Crystal	Symmetry	Theory	Remark	Total magnetic moment per atom [μB/atom]
monoclinic Li3Ba2TaN4	C2/c, #15	r²SCAN+rVV10	-	0.00
hexagonal Li2BaAu3	P6/mmm, #191	r²SCAN+rVV10	-	0.00
indium arsenide	-	r²SCAN+rVV10	-	0.00
trigonal Bi3Ge6MoO18	P3, #143	r2SCAN	the magnetic order is undecided	0.11
monoclinic CrSbSe4	C2/m, #12	r²SCAN+rVV10	the magnetic order is undecided	0.00
monoclinic Ti4Sb2O11	C2/c, #15	r2SCAN	-	0.00
HoPtIn	P-62m	PBEsol	4f moments left out	0.00
rhombohedral Zr2CTe	R3m, #160	r2SCAN	-	0.00
orthorhombic Zr4NiN2	Cmcm, #63	r2SCAN	-	0.00
monoclinic CaZrGe2O7	C2/c, #15	r2SCAN	-	0.00
orthorhombic Na2HgTe2	Ibam, #72	optB86b-vdW	-	0.00
orthorhombic LaAuS2	Pnnm, #58	r2SCAN	-	0.00